rev-vdW-DF2 gives Al(C2H5)2Cl adsorbed on the Al/Ru-terminated RuAl(110) surface (remark: some starts fell apart, so it may be short-lived) a ΔZPE_ads of -0.04 eV, a net adsorbate charge (Bader partitioning of the electron density) of 0.12 e, a work function change upon adsorption at one adsorbate per 1.01 nm² of -0.52 eV and a maximum harmonic vibrational wavenumber of the adsorbate of 3018 cm-1.